Computed values

N on O's site near the interface of amorphous HfO2 on amorphous In3GaZn2O8, 2.6 Å into the amorphous In3GaZn2O8 from interface 1, at a site bonded to 3 In + 1 Zn
functional: TASK
remark: one site in one model; a metastable level in HSE06; the glass itself may hold the carrier; includes a wider rearrangement of the stack; not converged with the cell's size; its depth differs with its charge; the same calculation in HSE06 missed its lab check
transition level above valence band of amorphous In3GaZn2O8 (+4/+3): 1.12 eV
transition level above valence band of amorphous In3GaZn2O8 (+3/+2): 1.14 eV